First-principles data

According to B2GP-PLYP-D3(BJ)//ωB97X-D3(BJ), the gas-phase dissociative ionization e⁻ + ZnH(OSiMe3) → Zn(OSiMe3)⁺ (rearranged) + H + 2 e⁻ (remark: not checked against measurements) has a thermodynamic threshold energy at 0 K of 9.45 eV.

According to harmonic transition-state theory on RPBE//rev-vdW-DF2, *MoOCl4 → *MoCl4 + *O over Mo(111) (remark: it probably has a faster way to split; only an estimate, as no saddle converged; a reactant or product has no intact minimum) has a log10 kb (s⁻¹ per site, unit coverages) at 300 °C of 9.0.

At the r2SCAN meta-GGA level, Mg on the Si sublattice at the (011) twin in C54 TiSi2 (3.53 solute atoms per nm², with a the shortest axis and c the longest) (remark: the solute's site lies off the boundary plane) shows a shortest Mg-Si contact of 2.61 Å, a shortest Mg-Ti contact of 2.72 Å, a Bader charge of the Mg solute of 1.52 e and a segregation-induced normal expansion of the grain boundary, relative to the undecorated boundary of 0.17 Å.

According to LAK on r2SCAN geometries, an In atom (bonded to 5 O at 2.06 to 2.20 Å) in amorphous InGaZnO4 of low density (5.24 g/cm³) (defect-free, quenched sample 6) (remark: such values missed their lab check, which had only other elements; a learned potential made the glass) has a QCC C_Q for In-115 of -90 MHz.

At the r2SCAN meta-GGA level, Y3Ni7B2 [P63/mmc] (r2SCAN structure) shows a vF (Fermi-surface average) of 2.81 ×10⁵ m/s.

According to DFT-LDA, wurtzite GaN with Gd on 8.33% of the cation sites ((0001) film at +2% biaxial strain, one quasi-random Ga44Gd4N48 cell, uniform polarization reversal through the layered hexagonal structure) has a half the switched polarization along c of 121.1 μC/cm².

At the HSE06 hybrid DFT level, BaSb2 [No. 11] (r2SCAN structure, axes b < a < c) (remark: without dispersion, so weakly bound layers or chains may lie too far apart; its Fermi surface is small, so slight doping could change this greatly; this method found a gap on its coarse mesh, which may be false) shows a ratio λ/⟨σ⟩ of mean free path to direction-averaged conductivity (constant λ) of 1300 ×10⁻¹⁶ Ω m².

At the r2SCAN+rVV10 level, the reaction tBuCOOH → O2CtBu* + H* (by O-H scission; tBuCOOH = pivalic acid) on clean (111) surface of copper (0.88 nm² cell) (remark: not checked against measurements) shows a ΔE, separated reactants → adsorbed products of -1.30 eV.

According to HSE06 on r2SCAN+rVV10 geometries, Pbca HfO2 doped with W on 6.25% of cation sites, charge-compensated by vacancies on 3.12% of cation sites (stress-free, one quasi-random Hf29W2O64 cell) (remark: not checked against measurements) has a theoretical band gap (counting any defect levels) of 4.00 eV.

At the LAK on r2SCAN geometries level, an O atom (bonded to 4 In at 2.18 to 2.32 Å) in amorphous In-Ga-Zn-O (In:Ga:Zn = 3:1:1) (defect-free, quenched sample 2) (remark: such values missed their lab check; a learned potential made the glass) shows a ¹⁷O quadrupolar coupling constant C_Q of -1.61 MHz.

At the PBE0-D3(BJ) level, the gas-phase reaction Zn(NH2)(NMe2) → Zn(NMe2) + NH2 (remark: not checked against measurements) shows a BDE at 298 K of 340.6 kJ mol⁻¹ and a reaction entropy ΔSr (298 K, 1 bar) of 153 J/(mol K).

According to r2SCAN+rVV10, charge-compensated Sr-doped tetragonal Hf0.5Zr0.5O2 (P42/nmc) with Sr on 6.25% of cation sites and vacancies on 3.12% of O sites (clamped to the polar phase's (001) plane at 0% biaxial strain, in its own lowest orientation, one quasi-random Hf15Zr15Sr2O62 cell) (remark: the tetragonal cell is distorted, and is tetragonal only on average) has an average volume per cation of 33.96 Å³ and an average biaxial film stress σf (compressive negative) of 0.4 GPa.